ordered Cd0.25Zn0.75O (P3m1) was studied in DFT (r2SCAN), where its max. thickness-shear k² equals 16.2 %, its maximum effective transverse piezoelectric stress constant of a clamped thin film equals 1.26 C m⁻² and its maximum piezoelectric energy-harvesting figure of merit (FOM) equals 16.8 GPa.
Within DFT (r2SCAN), SrAl4O7 (Pmn21) is found to have a max. thickness-shear k² of 14.0 %, a maximum effective transverse piezoelectric stress constant of a clamped thin film of 0.37 C m⁻² and a maximum piezoelectric energy-harvesting figure of merit (FOM) of 1.4 GPa.
Within r²SCAN+U and HSE06, the lanthanum cobalt titanium oxide La2CoTi3O10 (I-4m2) is found to have a max. thickness-shear k² of 0.0 %, a maximum effective transverse piezoelectric stress constant of a clamped thin film of 0.10 C m⁻² and a maximum piezoelectric energy-harvesting figure of merit (FOM) of 0.04 GPa.
Within DFT (r2SCAN), ZnSnAsP (Cc) is found to have a max. thickness-shear k² of 0.1 %, a maximum effective transverse piezoelectric stress constant of a clamped thin film of 0.09 C m⁻² and a maximum piezoelectric energy-harvesting figure of merit (FOM) of 0.1 GPa.
Within DFT (r2SCAN), Zn4OS3 (P-43m) is found to have a max. thickness-shear k² of 1.7 %, a maximum effective transverse piezoelectric stress constant of a clamped thin film of 0.27 C m⁻² and a maximum piezoelectric energy-harvesting figure of merit (FOM) of 0.87 GPa.
the zinc indium selenide ZnIn2Se4 (P-42m) was studied in r²SCAN+rVV10 and r²SCAN, where its max. thickness-shear k² equals 2.0 %, its maximum effective transverse piezoelectric stress constant of a clamped thin film equals 0.25 C m⁻² and its maximum piezoelectric energy-harvesting figure of merit (FOM) equals 0.64 GPa.
Within DFT (r2SCAN), Zn3WN4 (I-42m) is found to have a max. thickness-shear k² of 1.2 %, a maximum effective transverse piezoelectric stress constant of a clamped thin film of 0.38 C m⁻² and a maximum piezoelectric energy-harvesting figure of merit (FOM) of 1.3 GPa.